With HSE06 hybrid DFT, we obtain for a vacant O site near the interface of the HfO2/SiO2 stack on the (110) face of Si (1.6 Å into the amorphous SiO2 from interface 2, the first interface of SiO2 with HfO2, at a site bonded to 2 Si) (remark: one site in one model; one charge is only metastable; not converged with the cell's size; this method missed its lab check; includes rebonding) an offset ΔQ of the potential energy minima in the configuration coordinate diagram, +1/0 of 13.5 amu^½ Å.
Calculations on the Pd_{Si}–H_{i} center in diamond cubic silicon in Fd-3m, #227 (net spin 0 μB at charge +1 and 1 μB at charge 0) with r2SCAN meta-GGA yield a generalized coordinate change ΔQ, charge states +1/0 of 1.94 amu^½ Å and a largest single-atom relaxation between charge states +1 and 0 of 0.40 Å.